Computed values

At the r2SCAN+D3(BJ) level, SnTi2Te6 (space group P-31m, no. 162) shows a V/N of 29 A^3/atom.